First-principles data

formula  symmetry  method  E<sub>form</sub> [eV per atom]  measured
triclinic BiSbF<sub>7</sub>  P1, No. 1  hybrid DFT (HSE06)  -2.41  -
monoclinic Al<sub>2</sub>OsFeTa<sub>2</sub>  C2/m, No. 12  DFT (r2SCAN)  -0.40  -
rhombohedral CuGdO<sub>3</sub>  R-3c, No. 167  r²SCAN+U  -2.20  -
tetragonal Co<sub>6</sub>YNaF<sub>16</sub>  I422, No. 97  r²SCAN+U  -2.71  -
NaLiMg4Ga2Te8  P-42m  r²SCAN+rVV10  -0.85  -
YSi2  P6/mmm  r²SCAN+rVV10  -0.58  -
cubic Pd<sub>16</sub>Ti<sub>6</sub>Si<sub>7</sub>  Fm-3m, No. 225  DFT (r2SCAN)  -0.68  -
tetragonal MoV<sub>2</sub>TiO<sub>10</sub>  P4/n, No. 85  r²SCAN+rVV10  -2.54  -
Bi2Sb2TeSe5  P2/m  r²SCAN+rVV10  -0.31  -
orthorhombic FeLiK<sub>4</sub>Si<sub>2</sub>O<sub>8</sub>  Pca2<sub>1</sub>, No. 29  DFT (r2SCAN)  -2.38  -
hexagonal caesium magnesium chloride  P6<sub>3</sub>/mmc, No. 194  r²SCAN+rVV10  -2.35  -
Al<sub>2</sub>Fe<sub>3</sub>Si<sub>3</sub>O<sub>12</sub> garnet  -  DFT (r2SCAN)  -2.56  formation enthalpy -2.7205 eV/atom (almandine, 298 K, calorimetry)